Simulation summary

Crystal & Space group & Case & Theory & Remark & Result \\
\hline
interstitial nitrogen impurity just beneath the (100) face of molybdenum & - & most favorable subsurface site in the top 2.15 Å for the most weakly adsorbed atom at a coverage of 10.1 N atoms per nm² (8 per supercell), the rest left on the surface & rev-vdW-DF2 & - & perpendicular height of nitrogen measured from the outermost atoms of the clean surface -1.06 Å; N–Mo NN distance 2.01 Å; r(N···N) to the closest other N in the layer 2.91 Å; AIM atomic charge q_N -1.35 e \\
SnS-type PbSnSSe monolayer in which Sn and S sit on the upper side and Pb and Se on the lower side & - & polarization flipped uniformly across the cell, lattice held fixed, s = path length covering all atoms & r2SCAN+rVV10 & not checked against measurements & cation off-centring along the armchair axis at path coordinate s = 0.12 Å 0.27 Å; cation off-centring along the armchair axis at path coordinate s = 0.24 Å 0.20 Å; cation off-centring along the armchair axis at path coordinate s = 0.37 Å 0.11 Å; cation off-centring along the armchair axis at path coordinate s = 0.51 Å 0.00 Å; cation off-centring along the armchair axis at path coordinate s = 0.6 Å -0.07 Å; cation off-centring along the armchair axis at path coordinate s = 0.73 Å -0.16 Å \\
distorted form of the adsorbate-free c-TaN(100) surface & - & surface Ta atom (bonded to 4 N, and to Cl of the adsorbate; 0.7 Å below the adsorbate-free surface's top heavy atom) beside reacted SiCl2 (split into ClSi (on N and Ta) and Cl (on Ta)), surface concentration Γ = 0.65 nm⁻² & PBEsol ΔSCF on r2SCAN+rVV10 geometries & its lab check passed, but had no case like this; the thin slab distorts; the surface is metastable, as it has a lower form; includes a rearrangement of the slab; the slab is probably too thin, so it may be 0.4 eV off; other products may be lower & Ta 4f7/2 relative binding energy (substrate line set to zero) -0.66 eV \\
rutile titanium(IV) oxide & P42/mnm & vacant O site, total magnetic moment 0 μB for q = +2 and 1 μB for q = +1 & HISS & depends on the cell's size; the host also self-traps holes; such values missed their lab check & Eem for hole capture at q = +1 (vertical, if radiative) 2.23 eV \\
the first transition state in the aqueous cleavage of the Al-O bond of AlF2(H2O)-OAl(OH)2(H2O) (a cluster model of Al2O3) by HCl & - & 3 further explicit waters, etchant at 1 mol/L, its parts already together, a path on which the metal first binds the new group; at this point: Al-Cl forms & ωB97M-V/SMD//B3LYP-D4 & - & Al–O(leaving group) Wiberg bond index 0.45 \\
near-interface S_C defect in SiO2/4H-SiC(11-20) & - & 2.2 Å on the 4H-SiC side of interface 1 & TASK & one site in one model; the same calculation in HSE06 missed its lab check & ε(+1/0) − E_VBM, 4H-SiC 1.10 eV \\
reactant complex of the gas-phase protolysis Ti(CH3CH(CH3)O)4 + HCl → Ti(CH3CH(CH3)O)3Cl + CH3CH(CH3)OH & - & multiplicity: singlet & PW6B95-D3(BJ)//ωB97X-D3(BJ) & not checked against measurements & enthalpy relative to the separated reactants at 298 K -34.7 kJ/mol \\
the gas-phase protolysis Ta(OH)F4 + H2O → Ta(OH)2F3 + HF & - & - & ωB97X-D3(BJ) & - & entropy of reaction at 298 K and 1 bar -6.6 J/(mol K); ΔZPE of reaction -3.3 kJ/mol \\
WS2, 6 layers, stacking sequence AbA/BcB/CaC/AbA/CaC/AbA & - & sites labeled bottom to top, uppercase for anions and lowercase for cations & HSE06-D3(BJ) on r2SCAN+rVV10 geometries & not checked against measurements & electrostatic potential step Δφ across the slab (vacuum above minus below) -146.2 mV; vertical electric polarisation P_2D (upwards taken as positive) -1.294 pC/m \\
gaseous CrCp2 & - & name: bis(cyclopentadienyl)chromium & binary-encounter-Bethe (BEB) theory on G0W0 levels//ωB97X-D3(BJ) & not checked against measurements & electron-impact total ionization cross section (TICS) at 8 eV 0.440 Å²; electron-impact total ionization cross section (TICS) at 10 eV 1.57 Å²; electron-impact total ionization cross section (TICS) at 12 eV 3.25 Å²; electron-impact total ionization cross section (TICS) at 15 eV 6.53 Å²; electron-impact total ionization cross section (TICS) at 20 eV 12.5 Å²; electron-impact total ionization cross section (TICS) at 30 eV 21.2 Å² \\
clean Cu2O(111) slab & - & N atom (bonded to 2 C and Si) of intact adsorbed SiMe2(NMe2)2, surface concentration Γ = 0.81 nm⁻² & r2SCAN+rVV10 & another termination may be more stable; the surface is metastable, as it has a lower form & bond distance R(N–C) 1.46 Å; bond distance R(N–Si) 1.73 Å; height h above the top non-H atom of the adsorbate-free slab 2.2 Å \\
Ge(100) (2×1) surface with two H per dimer, one on each dimer atom & - & reaction Ge-H* + Ta(NMe2)5 → Ge-NMe2* + TaH(NMe2)4 (ligand's swap with surface hydrogen), A = 1.28 nm² per surface cell & rev-vdW-DF2//r2SCAN+rVV10 & not checked against measurements; the saddle covers only part of the step & activation energy with respect to the adsorbed reactant 1.18 eV; TS energy vs. separated reactants 0.45 eV; reverse activation energy from the adsorbed products 0.63 eV; effective energy barrier including the desorption step (largest climb from any state to any later state) 1.18 eV \\
InN (10-10) surface, otherwise clean & - & reaction NH3(g) + Cl* → NH2* + HCl(g) (exchange with a surface group; the molecule's H atom bonds to the surface group's Cl atom, and the rest of the molecule stays on the surface) at a surface In atom, H bonded to a neighbouring N, A = 1.61 nm² per cell & r2SCAN+rVV10 & the saddle covers only part of the step; the saddle may be that of another motion & d(H–Cl) at the TS (bond formed) 3.73 Å; transition-state interatomic distance of the N–H bond broken in the reaction 1.01 Å; transition-state interatomic distance of the In–Cl bond broken in the reaction 2.51 Å; lower bound on the imaginary vibrational wavenumber of the transition state 84 cm^-1 \\
amorphous Ga2O3 & - & O atom (neighbours Ga at 1.83 Å (which has 4 O), Ga at 1.89 Å (5 O), Ga at 2.14 Å (5 O); 1.59 Å from the defect) at an O vacancy (charge +2; the missing O was bonded to 3 Ga; nearest metals Ga at 1.4 Å, Ga at 2.0 Å, Ga at 2.3 Å, Ga at 2.7 Å and Ga at 3.3 Å) & r2SCAN with half a core hole & such values missed their lab check; a learned potential made the glass & shift in the O K-edge absorption threshold with respect to the same atom without the defect -0.92 eV; defect-induced shift of the same atom's O K-edge absorption centroid -0.02 eV \\
fluorinated wurtzite ZnO(10-10), with 11.9 F per nm² & - & surface Zn atom (bonded to 2 F and 2 O, and to Cl of the adsorbate; 1.2 Å below the adsorbate-free surface's top heavy atom) beside reacted AlCl3 (split into AlCl2 (on F and O) and Cl (on Zn)), coverage 0.75 per nm² & HSE06 ΔSCF on r2SCAN+rVV10 geometries & its lab check passed, but had no case like this; the surface is metastable, as it has a lower form; its calibration, in a metal, may not carry over; other products may be lower & Zn 2p3/2 core-level binding energy (CLBE, from the surface's pre-adsorption vacuum level, aligned to one measured peak) 1028.58 eV \\
amorphous HfO2 surface at a coverage of 6.7 F atoms per nm² & - & C atom (bonded to 3 H and Al; C-Al 1.99 Å) of intact adsorbed AlMe3, surface concentration Γ = 0.84 nm⁻² & PBEsol ΔSCF on r2SCAN+rVV10 geometries & its lab check passed, but had no case like this; one small patch, and a learned potential made the glass; the surface is metastable, as it has a lower form & C 1s core-level binding energy (CLBE, from the surface's pre-adsorption vacuum level, aligned to one measured peak) 288.78 eV \\